Simulation summary

[DFT-r2SCAN] Sr2F5 (Ibam), (010) surface: ionization energy = 8.32 eV
[DFT-r2SCAN] scheelite-type lutetium arsenate (001): ionization energy = 7.82 eV